Calculated properties

r²SCAN predicts that AuIn7La2 [No. 99] has a resistivity × MFP, worst axis of 72.1 ×10⁻¹⁶ Ω m².